With B3LYP-D4/C-PCM, we obtain for the second transition state for cleavage of the Ge–Si bond in the SiGe cluster model GeH<sub>2</sub>(SiH<sub>3</sub>)-SiH<sub>3</sub> by OH⁻ in water (3 further explicit waters, etchant at 1 mol/L, direct path with no adduct; at this point: H transfer) a Ge-Si distance (bond to the leaving group) of 4.119 Å and a magnitude of the imaginary frequency of 1220 cm-1.
With scalar-relativistic r2SCAN, we obtain for a neutral S atom interacting with a neutral La atom in vacuum (zero of energy at infinitely separated atoms, lowest electronic state obtained) (remark: not checked against measurements) an interaction energy (0.25 Å apart) of 9317.4 eV, an interaction energy (0.3 Å apart) of 6144.7 eV, an interaction energy (0.35 Å apart) of 4130.3 eV, an interaction energy (0.4 Å apart) of 2888.9 eV, an interaction energy (0.45 Å apart) of 2095.7 eV and an interaction energy (0.5 Å apart) of 1565.8 eV.